## Fm-3m PbS(111) on R-3 Zn2SiO4(12-3-1), fit 2
r²SCAN+rVV10 results
work of separation: 0.966 J/m²
shortest distance across: 2.23 Å
interface dipole: -1.11 eV

## Au(111)/HgF2(111) interface, lattice match 2
r²SCAN+rVV10 results
remark: this method failed a lab check: work of separation
work of separation: 0.923 J/m²

## Fm-3m LiCl(100) on Ibam SiS2(010)
r²SCAN+rVV10 with HSE06 band edges results
valence offset (film less substrate): -0.855 eV
conduction offset (film less substrate): 3.16 eV

## GaP(110) on Bi2MoO6(120), lattice match 2
r²SCAN+rVV10 with HSE06 band edges results
valence offset (film less substrate): 1.22 eV
conduction offset (film less substrate): 0.387 eV

## Au(111)/B6P(0001)
r²SCAN+rVV10 with HSE06 band edges results
remark: this method failed a lab check: a barrier's change between two metals on one substrate
electron barrier: 1.53 eV
hole barrier: 1.67 eV

## Al(110)/ZnAl2O4(110) interface
r²SCAN+rVV10 results
shortest distance across: 1.73 Å
interface dipole: -0.656 eV

## intermetallic Mg2Ir2Be in P4/mbm
r²SCAN results
density: 9.75 g/cm³
energy above competing phases: 73 meV/atom
cohesive energy: 4.70 eV/atom
states at Fermi level: 0.41 per eV per atom

## monolayer HfS2 stacked on monolayer WSSe
r²SCAN+rVV10 results
binding energy: 15.9 meV/Å²
spacing: 3.45 Å
interface dipole: 0.0765 eV

## Fm-3m RbBr(100) on Fm-3m HoN(100), fit 2
r²SCAN+rVV10 with HSE06 band edges results
remark: 4f levels left out
valence offset (film less substrate): -3.31 eV
conduction offset (film less substrate): 1.22 eV

## TaWGaC (tantalum tungsten gallium carbide) in P6_3mc
r²SCAN results
formation energy: -0.24 eV per atom

## Mg3Zn2In5N5S5 in Pmc2_1, (110)-oriented surface
r²SCAN results
surface energy: 0.87 J/m²

## interface of In0.3125Ga0.6875As0.1875Sb0.8125 with InAlAs (56.25% In), coherently strained to (001)-oriented GaSb
HSE06 with spin–orbit coupling results
electron barrier from the first layer into the second: -0.0656 eV
hole barrier from the first layer into the second: 0.661 eV
theoretical first layer's gap: 0.292 eV
theoretical second layer's gap: 0.887 eV

## Au(111) on YAlO3(001) (orthorhombic perovskite structure)
r²SCAN+rVV10 with HSE06 band edges results
electron barrier: 4.22 eV

## interface of InGaAs (37.5% In) with InAlP (87.5% In), coherently strained to (001)-oriented In0.375Al0.625As
HSE06 with spin–orbit coupling results
electron barrier from the first layer into the second: 0.432 eV
hole barrier from the first layer into the second: 0.511 eV
theoretical first layer's gap: 0.726 eV
theoretical second layer's gap: 1.67 eV

## bilayer PdTe
r²SCAN+rVV10 results
remark: this method failed a lab check: work of separation
work of separation: 0.847 J/m²

## Fm-3m KBr(100) on Cmc21 K2S3(010)
r²SCAN+rVV10 results
work of separation: 0.307 J/m²
shortest distance across: 3.24 Å
interface dipole: 0.546 eV